Simulation summary

rhombohedral ZnCd4S2Se3 (R3m), (0001) in-plane biaxial strain of +2%, no out-of-plane cell relaxation
functional: r2SCAN
lowest optical-branch frequency at the BZ center (negative for an imaginary mode): 27.03 cm^-1